First-principles data

Within HISS, Mg on Si's site next to Si on C's site in 4H-SiC [P63mc] (on the hexagonal site of Si and the quasi-cubic site of C, net spin 1 μB at charge +1 and 0 μB at charge 0, in a metastable form at charge 0) (remark: it has rearranged away from the named sites; one charge is never the lowest (negative U); such values missed their lab check) is found to have a relaxation energy in charge state +1, from the equilibrium geometry of charge state 0 of 0.63 eV, a dimensionless Huang–Rhys coupling constant S for the defect relaxing in charge state +1 from its charge 0 geometry of 23, an effective mode energy in charge state +1, one-dimensional +1/0 configuration coordinate of 25 meV, a relaxation energy in charge state 0, from the equilibrium geometry of charge state +1 of 0.90 eV, a dimensionless Huang–Rhys coupling constant S for the defect relaxing in charge state 0 from its charge +1 geometry of 37 and an effective mode energy in charge state 0, one-dimensional +1/0 configuration coordinate of 22 meV.